Simulation summary

Co₂HfSi₂ (I4/mmm) | PET-OMAD-S (machine-learned potential) | compression modulus: 189 GPa
rock-salt AgCl (Fm-3m) | PET-OMAD-S (machine-learned potential) | compression modulus: 53 GPa; vs measured: bulk modulus = 44 GPa
TiAg₂In (Fm-3m) | PBEsol | compression modulus: 120 GPa
rock-salt lithium chloride, pressure: 5 GPa | PBEsol | compression modulus: 56 GPa; vs measured: LiCl (rocksalt, Fm-3m) at ambient pressure: bulk modulus = 29.8 GPa (298 K, isothermal, from compiled compressibilities)